Computed values

Within DD-PBE0 on HSE06 geometries, the hafnium–silicon complex (Hf_{Al}–Si_{Al}) in α-Al2O3 (#167) (charge +1, spin 1/2, about C3 symmetry) (remark: this charge is never the stable one) is found to have an integrated spin density summed over all Al sites of 0.01 electrons, an integrated spin density summed over all Hf sites of 0.12 electrons, an integrated spin density summed over all O sites of 0.44 electrons and an integrated spin density summed over all Si sites of 0.43 electrons.

Within r2SCAN on HSE06 geometries, the yttrium–yttrium complex (Y_{Al}–Y_{Al}) in Al1 N1 (charge -1, spin 1/2, about Cs symmetry) is found to have an integrated spin density summed over all Al sites of 0.24 electrons, an integrated spin density summed over all N sites of 0.30 electrons and an integrated spin density summed over all Y sites of 0.46 electrons.

Within PBEsol on HSE06 geometries, the aluminum–titanium complex (Al_{Ga}–Ti_{Ga}) in beta-Ga2O3 (charge 0, spin 1/2, on the Ga site with 6 O at a mean 2.00 Å and the Ga site with 6 O at a mean 2.00 Å, about C1 symmetry) is found to have an integrated spin density summed over all Al sites of 0.01 electrons, an integrated spin density summed over all Ga sites of 0.12 electrons, an integrated spin density summed over all O sites of 0.20 electrons and an integrated spin density summed over all Ti sites of 0.68 electrons.